DFT results

ordered Mg0.2Zn0.8S0.2Se0.8 (R3m, rhombohedral); PBEsol; lowest zone-centre optic mode frequency (negative when imaginary): 32.87 cm^-1
Ca3Nb2O8 (C2/m, monoclinic); MACE-MPA-0 (machine-learned potential); lowest zone-centre optic mode frequency (negative when imaginary): 64.35 cm^-1